MoO₂Cl₂(a) → MoO₂Cl(a) + Cl(a) on the Mo(110) surface with a preadsorbed chlorine density of 8.0 atoms/nm² (surface cell area 1.12 nm²) was studied in harmonic transition-state theory on RPBE//rev-vdW-DF2 (remark: the layer rearranges into a higher form than its reference, and a lower one may exist; may be too fast, as any rise to the separated fragments isn't counted), where its log10 γ (reaction probability per gas-phase collision with the surface, no blocking by the layer, 300 °C) equals -21.3. Within harmonic transition-state theory on RPBE//rev-vdW-DF2, the reaction Ru(EtCp)(dmpd)* → Ru(EtCp)* + dmpd* on Ru(0001) precovered with 0.6 (EtCp) per nm² (1.59 nm² cell, dmpd: 2,4-dimethylpentadienyl) (remark: any barrier to entering the layer is left out; only an estimate, as no saddle converged; may be too fast, as any rise to the separated fragments isn't counted) is found to have a log10 γ (reaction probability per gas-phase collision with the surface, no blocking by the layer, 300 °C) of -19.1.